Computed values

At the PBE level, a sheet of GaTe (under +2.4% of biaxial strain in its plane) shows a cell length a of 4.227 Å and a thickness between the outermost atoms of 4.937 Å.
According to rSCAN, a Sn dopant on an In site (SnIn) in InAl3C3 (space group #187) (sublattice concentration 1/4) (remark: doubtful: it includes the strain energy of another functional's geometry) has a substitutional energy of 0.1 eV.
According to WC, Sn2GeSiO8 (space group #2) has a directional harmonic mean hole mass ⟨1/m_h*⟩⁻¹ of 1.653 m₀ and a ΔE_mix vs. C2/m Ge3SiO8 and C2/m Sn3SiO8 of 9.610 meV/atom.
According to SevenNet-0 (machine-learned potential), the (11-20) surface of Li2F (space group #164) (7.2-Å-thick slab) has a surface energy of 0.3 J m⁻².
At the PET-OMAD-S (machine-learned potential) level, SrMg2N2 (space group #164) shows an atomic volume of 14 Å^3/atom.
At the GFN1-xTB (tight binding) level, NbMoS4 (space group #187) (+3% biaxial strain in the (0001) plane) (remark: doubtful: it relaxed to a cell whose proportions differ from the given one's by over 8%) shows an electronic density of states near the Fermi level (within about 0.4 eV) of 0.479 states/eV per atom.
At the optB88-vdW level, the (001) surface of W2Mo (space group I4/mmm) (14.2 Å film) shows a work function of 4.4 eV.
At the PBEsol level, frohbergite (FeTe2) shows an electronic density of states near the Fermi level (within about 0.2 eV) of 0.113 states/eV per atom.
According to LDA, the (110) surface of MoB4 (space group #71) (7.6-Å-thick slab) has a computed bandgap energy of 0.0 eV.
At the LDA level, a freestanding sheet of In5GaSe6 (space group #8) (1 monolayer) shows a computed smallest direct gap of 1.514 eV.
At the PBEsol level, a freestanding sheet of TlInI2 (remark: doubtful) shows a CBM depth below vacuum of 2.8 eV.
According to PBEsol, a freestanding sheet of Pt2TeSSe2 has a cell length a of 3.715 Å, a nearest-neighbor distance averaged over all atoms of 2.465 Å, a thickness between the outermost atoms of 2.866 Å, an average distance from S to its 3 nearest neighbors of 2.392 Å and an average distance from Te to its 3 nearest neighbors of 2.634 Å.